First-principles data

Mo₄Se₃S₅ (No. 8), -2.4% biaxial strain in the (100) plane by r2SCAN+D3(BJ) → volume per atom 18 Å^3/atom
HgPb₄Se₅ (No. 139) by DFT-PBEsol → volume per atom 27 Å^3/atom
Nb₂Zr₃O₁₀ (No. 12) by MACE-MPA-0 (machine-learned potential) → volume per atom 11 Å^3/atom
zinc thiogallate (No. 39) by PET-OMAD-S (machine-learned potential) → volume per atom 20 Å^3/atom
Ga2AlSb3 (Pm) by DFT-PBEsol → volume per atom 29 Å^3/atom
MoReSe4 (P-6m2) by rev-vdW-DF2 → volume per atom 20 Å^3/atom
SbVSe₄ (No. 187) by PBE+D3(BJ) → volume per atom 22 Å^3/atom
SnHgLi₂ (No. 216) by PET-OMAD-S (machine-learned potential) → volume per atom 19 Å^3/atom